DFT results

LDA gives monoclinic Mg4Ge2SnSiN8 (space group C2, No. 5) (remark: doubtful: it includes the strain energy of another functional's geometry) an alloy formation enthalpy from the I-4 parent compounds Mg2GeSiN4 and Mg2GeSnN4 of 25.17 meV/atom.